Relaxed structures from a DFT study of the gas-phase oxidative addition Cu(acac) + CH3CH2I → Cu(C2H5)(acac)I; acac: acetylacetonate

They can include metastable forms and fragments. Learned potentials proposed many of the starting structures.

A free molecule (7 C, 1 Cu, 12 H, 1 I and 2 O atoms, singlet), relaxed in ωB97X-D3(BJ):
23
pbc="F F F"
Cu 0.132 -1.173 0.878
C 1.091 -2.675 0.046
H 1.915 -2.026 -0.284
H 1.451 -3.464 0.709
C 0.199 -3.167 -1.066
H 0.796 -3.803 -1.746
H -0.632 -3.774 -0.679
H -0.206 -2.338 -1.665
C -1.734 2.428 2.085
H -1.776 3.436 1.651
H -1.301 2.477 3.095
H -2.754 2.027 2.188
C -0.918 1.468 1.252
O -0.83 0.292 1.71
C -0.321 1.922 0.054
H -0.473 2.963 -0.23
C 0.454 1.121 -0.788
C 1.05 1.711 -2.044
H 2.145 1.606 -2.004
H 0.789 2.769 -2.176
H 0.698 1.134 -2.913
O 0.73 -0.116 -0.604
I -0.506 -2.818 2.529

The reactants' complex (7 C, 1 Cu, 12 H, 1 I and 2 O atoms, singlet), relaxed in ωB97X-D3(BJ):
23
pbc="F F F"
Cu -1.635 0.458 0.233
C 2.553 -0.302 0.194
H 2.703 -0.399 -0.893
H 2.912 0.698 0.485
H 3.148 -1.066 0.712
C 1.07 -0.398 0.497
O 0.345 0.467 -0.084
C 0.631 -1.413 1.373
H 1.403 -2.069 1.778
C -0.693 -1.679 1.788
C -0.928 -2.83 2.745
H -1.41 -2.443 3.656
H -0.004 -3.357 3.016
H -1.632 -3.539 2.282
O -1.741 -1.049 1.446
C -0.497 1.899 -2.995
H -1.252 1.756 -3.783
H -0.277 0.932 -2.522
H 0.43 2.265 -3.467
C -0.952 2.904 -1.957
H -1.192 3.889 -2.377
H -0.231 3.009 -1.138
I -2.753 2.267 -0.989
